When a slab model of the tetragonal ZrO₂ (101) surface (P42/nmc, free-standing, 6 cation layers) (indexed on a 3.6 × 3.6 × 5.2 Å cell, with 2 H2O taken up on each face, doped with 2 N for O and 1 O vacancy per 45 Å² cell, dopants in the middle layers) is calculated with PBEsol on r2SCAN+rVV10 geometries (remark: not checked against measurements; sensitive to the arrangement of H), the magnitude of the doping-induced change in the vacuum-level step is 0.14 eV.